{"compound": "an isolated pair of neutral Zr and Xe atoms", "system": "lowest electronic state found, positive if the Xe end is positive", "method": "scalar-relativistic r²SCAN", "electric dipole moment at an internuclear distance of 2.4 Å [D]": 1.43, "electric dipole moment at an internuclear distance of 2.6 Å [D]": 1.71, "electric dipole moment at an internuclear distance of 2.8 Å [D]": 1.79, "electric dipole moment at an internuclear distance of 3 Å [D]": 1.69, "electric dipole moment at an internuclear distance of 3.25 Å [D]": 1.40}
{"compound": "gaseous GaH3(PH3)", "system": "name: trihydrido(phosphine)gallium", "method": "binary-encounter-Bethe (BEB) theory on Hartree-Fock orbitals with an ωB97M-V threshold", "remark": "not checked against measurements", "total cross section for ionization by electron impact at 100 eV [Å²]": 8.59, "total cross section for ionization by electron impact at 200 eV [Å²]": 6.63, "total cross section for ionization by electron impact at 500 eV [Å²]": 3.93, "total cross section for ionization by electron impact at 1000 eV [Å²]": 2.44}
{"compound": "silicon carbodiimide nitride", "space_group": "Aea2", "system": "point defect Al(Si)", "method": "hybrid DFT (HSE06)", "remark": "a lower state may be missing; a charge may not be stable; the host's gap may be too narrow; not checked against measurements", "transition level ε(+1/0) measured from the VBM [eV]": 0.00, "transition level ε(+1/0) measured down from the CBM [eV]": 5.81}
{"compound": "amorphous-phase In2O3", "system": "H atom (of a hydroxyl; nearest O at 0.990 and 1.82 Å; its O has In at 2.20 Å (which has 5 O), In at 2.24 Å (6 O), In at 2.35 Å (6 O)) at interstitial H (charge -1; as a hydroxyl; nearest metals In at 2.6 Å, In at 2.7 Å, In at 2.8 Å, In at 2.9 Å and In at 3.0 Å)", "method": "LAK on r²SCAN geometries", "remark": "such values missed their lab check, which had only other elements; a learned potential made the glass; metals trap two of the electrons, and in HSE06 such forms are almost never as stable as charge +1; includes a lasting rearrangement of the glass", "electric quadrupole coupling constant C_Q of the ²H nucleus [MHz]": 0.219, "quadrupolar asymmetry": 0.05}